Compound; Space group; Functional; Number of electrons in occupied 3p states per Si atom; Normalized first moment of the occupied Si 3p projected density of states about EF [eV]
Os2YbSi2; I4/mmm, #139; r2SCAN; 2.8; -3.98